Within PBEsol, B interstitial migration in rock-salt zirconium nitride [Fm-3m, cubic] (path: the lowest for long-range travel) (remark: not checked against measurements) is found to have a migration barrier of 2.39 eV.
Si_ad on Ru/Si-terminated RuSi(211) (CsCl prototype) (unreconstructed surface) was studied in r2SCAN (remark: this method missed its lab check on pure metals' adatoms; this ideal face wouldn't be stable in equilibrium), where its migration barrier (along [01-1]) equals 1.40 eV and its migration barrier (across [01-1]) equals 1.17 eV.
Vacancy-mediated Al self-diffusion in aluminum (Al) (path: a nearest-neighbour hop) was studied in r2SCAN, where its migration barrier equals 0.78 eV.
Vacancy-mediated Al self-diffusion in Ti2AlN [P63/mmc, hexagonal] (host-atom diffusion) was studied in r2SCAN (remark: not checked against measurements; activation energies built on it missed their lab check), where its migration barrier (within the (001) plane) equals 0.77 eV.
the Pd adatom on the Pd/Si-terminated (10-10) surface of Fe2P-type Pd2Si (unreconstructed, termination with the lowest surface energy) was studied in PBEsol (remark: the same calculation in r2SCAN missed its lab check on pure metals' adatoms; the crystal distorts easily, so it may depend on the cell), where its migration barrier (along [001]) equals 0.74 eV and its activation energy of diffusion, formation plus migration (along [001], stoichiometric crystal at 300 °C) equals 1.04 eV.
Within RPBE, the Al adatom on Au-terminated fluorite AuAl2(100) (ideal cut, lowest-energy termination) (remark: the same calculation in r2SCAN missed its lab check on pure metals' adatoms; its lowest form is 2 × Al vacancy plus 3 × Al adatom; may not be converged with the cell's size; this ideal face wouldn't be stable in equilibrium) is found to have a migration barrier of 0.67 eV and a saddle-point energy relative to the unreconstructed defect of 0.13 eV.
The vanadium self-interstitial in vanadium trialuminide (Al3V) [I4/mmm, tetragonal] (Al3Ti-type structure) was studied in PBEsol (remark: the same calculation in r2SCAN missed its lab check on diffusion in compounds; a lower path may exist), where its migration barrier (in the basal plane) equals 1.07 eV, its activation energy of diffusion, formation plus migration (in the basal plane, stoichiometric crystal at 300 °C) equals 5.82 eV, its migration barrier (along c) equals 2.11 eV and its activation energy of diffusion, formation plus migration (along c, stoichiometric crystal at 300 °C) equals 6.86 eV.
Within HSE06, Pt interstitial migration in IGZO (InGaZnO4) [P2/m, monoclinic] (with its cations ordered, path: the lowest for long-range travel along one line, charge +2) (remark: not checked against measurements) is found to have a migration barrier of 2.48 eV.
Al_Ru–V_Ru defect complex in ruthenium aluminide (RuAl) [Pm-3m, cubic] was studied in RPBE (remark: the same calculation in r2SCAN missed its lab check on diffusion in compounds; uses lower magnetic states in which it wasn't relaxed), where its migration barrier equals 2.20 eV and its activation energy of diffusion, formation plus migration (stoichiometric crystal at 300 °C) equals 4.50 eV.
H interstitial migration in diamond (carbon) (path: the lowest for long-range travel, charge +1) was studied in r2SCAN, where its migration barrier equals 0.20 eV.
Within r2SCAN, diffusion of the interstitial C along the coincidence interface of tetragonal WSi2(110) with Ti-terminated TiN(111) (matched at 4:9 surface cells, rotated by 0.2°, TiN strained by 1.2% and 0.4%) (remark: this method missed its lab check; an idealized interface) is found to have a migration barrier (along [-111]) of 2.08 eV, a migration barrier (in the plane, perpendicular to [-111]) of 2.08 eV, a migration barrier in the easiest direction minus the bulk's of 1.20 eV and a migration barrier in the easiest direction minus the bulk's, plus the segregation energy of -2.70 eV.
Within PBEsol on r2SCAN geometries, Pt interstitial migration in nickel monosilicide (NiSi) [Pnma, orthorhombic] (cell setting with b < a < c) (remark: not checked against measurements) is found to have a migration barrier (along [010]) of 2.82 eV, a migration barrier (within the (100) plane) of 3.09 eV, a migration barrier (in all three dimensions) of 3.09 eV, a solution energy at the highest saddle (against bulk Pt) of 3.37 eV, an energy of the true interstitial above the lowest form, where it takes a host atom's site of 1.90 eV and a migration barrier as a true interstitial, never resting on a host atom's site of 0.99 eV.
Within PBEsol, the Ga–vacancy pair moving on the Mo sublattice in molybdenum (Mo) (path: the lowest for long-range travel) is found to have a migration barrier of 1.45 eV.
diffusion of the Al vacancy along the Σ5 (310)[001] symmetric tilt grain boundary in CsCl-type RhAl was studied in PBEsol (remark: not checked against measurements), where its migration barrier (along [001]) equals 1.05 eV, its migration barrier (along [1-30]) equals 3.26 eV, its migration barrier in the easiest direction minus the bulk's equals -1.10 eV and its migration barrier in the easiest direction minus the bulk's, plus the segregation energy equals -1.35 eV.
Within PBEsol, Mo_Si–V_Si defect complex in trimolybdenum silicide (Mo3Si) [Pm-3n, cubic] (remark: the same calculation in r2SCAN missed its lab check on diffusion in compounds) is found to have a migration barrier of 3.89 eV, an activation energy of diffusion, formation plus migration (stoichiometric crystal at 300 °C) of 8.72 eV and a migration barrier counted from the lowest metastable state on its path of 3.21 eV.
Within PBEsol on r2SCAN geometries, Cu migration by the vacancy mechanism in TaC [Fm-3m] (on Ta's site, paired with a vacancy of Ta) (remark: not checked against measurements; activation energies built on it missed their lab check) is found to have a migration barrier (in all three dimensions) of 4.28 eV and a top of the highest hop in which the guest moves (above the lowest guest-vacancy pair) of 0.27 eV.
Within HSE06 on r2SCAN geometries, Ru diffusion via vacancies in hafnium diboride (HfB2) [P6/mmm, hexagonal] (substituting for Hf, as a complex with a vacant Hf site) (remark: not checked against measurements; a lower path may be missing; a hybrid on so coarse a k-mesh is unreliable in a metal; activation energies built on it missed their lab check) is found to have a migration barrier (within the (001) plane) of 5.66 eV.
Within PBEsol, B interstitial migration in indium phosphide (InP) (path: the lowest for long-range travel, charge +1) is found to have a migration barrier of 0.44 eV.
Within PBEsol, the Rh adatom on the Si-terminated B20 RhSi(110) surface (unreconstructed, termination with the lowest surface energy) (remark: the same calculation in r2SCAN missed its lab check on pure metals' adatoms; a lower path may exist) is found to have a migration barrier (across [001]) of 1.47 eV and an activation energy of diffusion, formation plus migration (across [001], stoichiometric crystal at 300 °C) of 2.75 eV.
Ru migration by the vacancy mechanism in Ti2AlC [P63/mmc] (on Al's site, paired with a vacancy of Al) was studied in RPBE on r2SCAN geometries (remark: not checked against measurements; a lower path may be missing; activation energies built on it missed their lab check), where its migration barrier (within the (001) plane) equals 0.84 eV and its top of the highest hop in which the guest moves (above the lowest guest-vacancy pair) equals 0.43 eV.
Ru interstitial migration in iridium oxide (IrO2) [P42/mnm, tetragonal] was studied in HSE06 on r2SCAN geometries (remark: not checked against measurements; a hybrid on so coarse a k-mesh is unreliable in a metal), where its migration barrier (along [001]) equals -4.04 eV.
diffusion of the interstitial H along the (211) twin boundary in C11b WSi2 was studied in PBEsol (remark: not checked against measurements), where its migration barrier (along [1-20]) equals 0.45 eV, its migration barrier (along [21-5]) equals 0.45 eV, its migration barrier in the easiest direction minus the bulk's equals 0.08 eV and its migration barrier in the easiest direction minus the bulk's, plus the segregation energy equals -0.79 eV.
Within RPBE on r2SCAN geometries, Co diffusion via vacancies in titanium carbide (TiC) [Fm-3m, cubic] (substituting for Ti, as a complex with a vacant Ti site) (remark: not checked against measurements; an upper bound; a lower path may be missing; activation energies built on it missed their lab check) is found to have a migration barrier (in all three dimensions) of 5.48 eV and a top of the highest hop in which the guest moves (above the lowest guest-vacancy pair) of 3.88 eV.
Ru interstitial migration in boron nitride (BN) [F-43m, cubic] (path: the lowest for long-range travel, charge +2) was studied in PBEsol (remark: not checked against measurements), where its migration barrier equals 3.41 eV, its migration volume (positive if pressure raises the barrier) equals -1.6 Å³, its slope of the migration barrier with tensile biaxial strain in the (001) plane (minimum over orientations) equals -44 meV/%, its slope of the migration barrier with tensile biaxial strain in the (001) plane (maximum over orientations) equals 122 meV/%, its slope of the migration barrier with tensile strain under uniaxial stress along [110] (minimum over orientations) equals -66 meV/% and its slope of the migration barrier with tensile strain under uniaxial stress along [110] (maximum over orientations) equals 101 meV/%.